At the B3LYP-D4/C-PCM level, the second transition state for Zr–O bond cleavage in Zr(OH)₃-OZr(OH)₃ (ZrO₂ cluster model) by HF in aqueous solution (2 further explicit waters, etchant at 1 mol/L, a path on which the metal first binds the new group; at this point: H transfer) shows a Zr-O distance (bond to the leaving group) of 2.178 Å and a magnitude of the imaginary frequency of 1225 cm-1.